{"compound": "wurtzite AlN", "space_group": "P6₃mc, No. 186", "system": "Hf–S complex (Hf_Al–S_N), charge +1, spin 1/2, about Cs symmetry, nucleus: Al with 4 N at 1.86 to 1.96 Å, 2.83 Å from the atom with the most spin", "method": "HSE06", "remark": "the isotropic part lacks core polarization", "²⁷Al isotropic hyperfine coupling constant [MHz]": 21.3, "²⁷Al dipolar hyperfine coupling b (A_∥ = a_iso + 2b) [MHz]": 0.43}
{"compound": "alpha-Al₂O₃", "system": "interstitial Ru atom, charge +1, spin 1/2, about Ci symmetry, nucleus: Al with 6 O at 1.84 to 2.05 Å, 2.84 Å from the atom with the most spin, mean of 2 alike", "method": "r2SCAN on HSE06 geometries", "remark": "the isotropic part lacks core polarization", "²⁷Al isotropic hyperfine coupling constant [MHz]": -3.11, "²⁷Al dipolar hyperfine coupling b (A_∥ = a_iso + 2b) [MHz]": 0.71}